Relaxed structures from a DFT study of Ga on Ge's site next to N on Ge's site in Ge (Fd-3m); at the measured lattice

They can include metastable forms, forms that only their symmetry keeps from distorting, and reference structures, such as a clean host or a free molecule. Many lattices were held, and may come from another functional. Learned potentials proposed many of the starting structures, and made any amorphous part.

A supercell with the defect (1 Ga, 214 Ge and 1 N atoms), relaxed in r2SCAN:
216
Lattice="-16.9712 0.0001 0 -0.0001 16.9732 0 0 0 -16.9735" pbc="T T T"
Ge -2.125 9.279 -16.351
Ge -16.355 12.027 -16.352
Ge -16.259 0.709 -16.259
Ge -10.602 0.706 -16.27
Ge -4.941 0.694 -16.273
Ge -13.439 3.539 -16.269
Ge -7.779 3.529 -16.269
Ge -2.12 3.54 -16.271
Ge -16.27 6.384 -16.272
Ge -10.613 6.366 -16.268
Ge -4.96 6.354 -16.265
Ge -13.457 9.199 -16.271
Ge -7.784 9.185 -16.258
Ge -10.612 12.02 -16.269
Ge -4.869 11.985 -16.335
Ge -7.768 14.841 -16.273
Ge -2.084 14.766 -16.339
Ge -13.427 14.86 -16.265
Ge -12.019 2.124 -14.855
Ge -6.357 2.114 -14.857
Ge -0.708 2.122 -14.857
Ge -9.194 4.95 -14.855
Ge -14.857 4.962 -14.861
Ge -3.532 4.955 -14.855
Ge -12.032 7.788 -14.86
Ge -0.723 7.836 -14.909
Ge -14.906 10.628 -14.909
Ge -9.192 10.61 -14.855
Ge -12.024 13.436 -14.854
Ge -6.304 13.434 -14.91
Ge -3.53 16.205 -14.911
Ge -9.184 16.26 -14.858
Ge -6.363 7.775 -14.848
Ge -3.533 10.58 -14.85
Ge -0.677 13.438 -14.848
Ge -14.845 16.267 -14.848
Ge -2.121 0.672 -13.472
Ge -2.116 6.393 -13.466
Ge -16.27 9.2 -13.457
Ge -13.466 12.017 -13.466
Ge -7.746 12.02 -13.469
Ge -2.121 12.021 -13.456
Ge -13.435 0.708 -13.435
Ge -7.777 0.703 -13.439
Ge -16.268 3.539 -13.439
Ge -10.608 3.535 -13.437
Ge -4.945 3.533 -13.44
Ge -13.44 6.367 -13.439
Ge -7.781 6.362 -13.435
Ge -10.613 9.195 -13.438
Ge -4.96 9.193 -13.426
Ge -10.606 14.845 -13.44
Ge -4.941 14.841 -13.447
Ge -16.264 14.862 -13.425
Ge -14.851 2.124 -12.023
Ge -9.191 2.121 -12.025
Ge -3.529 2.107 -12.04
Ge -12.022 4.953 -12.026
Ge -6.359 4.95 -12.022
Ge -0.712 4.964 -12.036
Ge -14.857 7.788 -12.034
Ge -9.194 7.783 -12.022
Ge -3.532 7.782 -12.027
Ge -12.034 10.615 -12.036
Ge -6.365 10.609 -12.02
Ge -0.708 10.612 -12.035
Ge -14.85 13.436 -12.027
Ge -9.177 13.433 -12.039
Ge -3.526 13.429 -12.031
Ge -12.019 16.263 -12.022
Ge -6.357 16.26 -12.033
Ge -0.707 16.27 -12.021
Ge -16.268 0.707 -10.602
Ge -10.608 0.705 -10.608
Ge -4.946 0.704 -10.613
Ge -13.437 3.536 -10.608
Ge -7.778 3.536 -10.609
Ge -2.121 3.534 -10.607
Ge -16.268 6.367 -10.612
Ge -10.608 6.365 -10.608
Ge -4.945 6.368 -10.605
Ge -13.439 9.196 -10.611
Ge -7.779 9.197 -10.601
Ge -2.12 9.198 -10.612
Ge -16.269 12.02 -10.612
Ge -10.607 12.02 -10.605
Ge -4.946 12.022 -10.609
Ge -13.44 14.845 -10.605
Ge -7.777 14.846 -10.612
Ge -2.122 14.847 -10.611
Ge -12.022 2.121 -9.194
Ge -6.36 2.125 -9.197
Ge -0.711 2.109 -9.181
Ge -14.851 4.95 -9.197
Ge -9.191 4.953 -9.194
Ge -3.529 4.968 -9.179
Ge -12.019 7.783 -9.196
Ge -6.357 7.785 -9.186
Ge -0.708 7.784 -9.195
Ge -14.853 10.611 -9.194
Ge -9.177 10.613 -9.179
Ge -3.531 10.611 -9.194
Ge -12.036 13.433 -9.18
Ge -6.361 13.435 -9.196
Ge -0.708 13.435 -9.195
Ge -14.854 16.261 -9.187
Ge -9.194 16.263 -9.197
Ge -3.533 16.265 -9.197
Ge -13.438 0.704 -7.776
Ge -7.782 0.71 -7.782
Ge -2.123 0.678 -7.751
Ge -16.268 3.529 -7.779
Ge -10.608 3.536 -7.778
Ge -4.946 3.54 -7.777
Ge -13.435 6.363 -7.78
Ge -7.776 6.367 -7.776
Ge -16.259 9.187 -7.782
Ge -10.602 9.197 -7.779
Ge -4.941 9.2 -7.766
Ge -2.121 12.022 -7.774
Ge -16.272 14.842 -7.767
Ge -10.613 14.846 -7.776
Ge -4.958 14.859 -7.787
Ge -2.121 6.4 -7.745
Ge -13.471 12.02 -7.744
Ge -7.749 12.023 -7.75
Ge -14.854 2.115 -6.36
Ge -9.194 2.124 -6.362
Ge -3.532 2.124 -6.364
Ge -0.707 4.948 -6.37
Ge -12.019 4.95 -6.362
Ge -6.356 4.961 -6.359
Ge -14.845 7.776 -6.366
Ge -9.184 7.785 -6.359
Ge -12.017 10.609 -6.367
Ge -0.7 10.603 -6.37
Ge -9.194 13.435 -6.363
Ge -3.543 13.447 -6.377
Ge -12.03 16.26 -6.359
Ge -6.368 16.271 -6.37
Ge -3.529 7.839 -6.304
Ge -6.315 10.611 -6.316
Ge -14.908 13.432 -6.306
Ge -0.71 16.22 -6.319
Ge -4.958 0.715 -4.958
Ge -16.264 6.353 -4.961
Ge -13.427 9.193 -4.959
Ge -7.789 14.859 -4.958
Ge -16.272 0.695 -4.941
Ge -10.613 0.703 -4.945
Ge -13.439 3.532 -4.944
Ge -7.777 3.54 -4.945
Ge -2.122 3.538 -4.946
Ge -10.605 6.367 -4.944
Ge -4.941 6.375 -4.94
Ge -7.768 9.201 -4.94
Ge -2.084 9.267 -4.865
Ge -16.338 11.984 -4.864
Ge -10.61 12.022 -4.945
Ge -4.888 12.051 -4.887
Ge -13.448 14.84 -4.94
Ge -2.15 14.789 -4.888
Ge -12.036 2.107 -3.532
Ge -6.361 2.124 -3.534
Ge -0.708 2.123 -3.534
Ge -14.85 4.955 -3.535
Ge -9.176 4.967 -3.531
Ge -3.526 4.959 -3.528
Ge -12.024 7.782 -3.534
Ge -6.304 7.838 -3.533
Ge -0.677 7.776 -3.536
Ge -14.846 10.579 -3.533
Ge -9.192 10.611 -3.532
Ge -12.029 13.429 -3.528
Ge -6.374 13.447 -3.546
Ge -14.908 16.207 -3.531
Ge -9.193 16.264 -3.533
Ge -3.543 16.278 -3.545
Ge -3.349 10.823 -3.348
Ge -0.921 13.251 -3.35
N -2.173 12.07 -2.168
Ge -4.887 14.789 -2.15
Ge -13.47 0.672 -2.119
Ge -7.749 0.678 -2.122
Ge -2.121 0.703 -2.121
Ge -16.269 3.54 -2.119
Ge -10.607 3.533 -2.119
Ge -4.946 3.537 -2.121
Ge -13.466 6.394 -2.116
Ge -7.746 6.397 -2.119
Ge -2.121 6.383 -2.12
Ge -10.612 9.197 -2.119
Ge -16.355 9.28 -2.126
Ge -4.869 9.262 -2.084
Ge -13.454 12.02 -2.119
Ge -7.773 12.021 -2.12
Ge -16.338 14.765 -2.082
Ge -10.61 14.846 -2.121
Ga -0.913 10.816 -0.913
Ge -3.35 13.249 -0.922
Ge -14.853 2.122 -0.71
Ge -9.177 2.107 -0.712
Ge -3.531 2.122 -0.71
Ge -6.365 4.947 -0.708
Ge -12.034 4.964 -0.714
Ge -0.708 4.963 -0.711
Ge -14.906 7.837 -0.727
Ge -9.192 7.783 -0.709
Ge -3.533 7.777 -0.679
Ge -12.032 10.61 -0.709
Ge -6.368 10.601 -0.7
Ge -14.847 13.434 -0.678
Ge -9.192 13.433 -0.71
Ge -6.315 16.217 -0.71
Ge -12.017 16.268 -0.708
Ge -0.701 16.272 -0.702
